Ag2TaNbO6 (R3), +3.6% biaxial strain in the (0001) plane by GGA-PBE (remark: doubtful) -> hole effective mass m_h* harmonically averaged over directions 3.096 m₀
ordered TiNCl₀.₅Br₀.₅ (Pmm2, orthorhombic), +1.5% (001) biaxial strain by PBE+D3(BJ) (remark: without LO-TO splitting) -> maximum zone-center phonon frequency (no LO-TO splitting) 611 cm-1
wurtzite Si₀.₅Ge₀.₅ (P6₃mc, hexagonal), under uniaxial strain of -1% in the [11̄00] direction by GGA-PBE -> E_strain 1.009 meV per atom, uniaxial stress (tension positive) -1.478 GPa
ordered Mg₀.₆Zn₀.₄O (I4/mmm, tetragonal) by PBE+D3(BJ) (remark: doubtful: it includes the strain energy of another functional's geometry) -> E_f -2.23 eV atom⁻¹
Ge1 Si1 W1 (C2/m, monoclinic) by GGA-PBEsol -> E_f -0.23 eV atom⁻¹
YSc₂AlN₄ (yttrium scandium aluminum nitride) (I4/mmm, tetragonal), under uniaxial strain of -3.6% in the [001] direction by GGA-PBE -> cell volume per atom 11.6 A^3/atom
Gd₆Al₂₃B (gadolinium aluminum boride) (I4/mmm, tetragonal) by PBE+U -> magnetic moment 0.00 Bohr magnetons per atom
MgHg3Ti2Se8 (C2) by PET-OMAD-S+D3(BJ) (machine-learned potential) (remark: without LO-TO splitting) -> maximum zone-center phonon frequency (no LO-TO splitting) 359 cm-1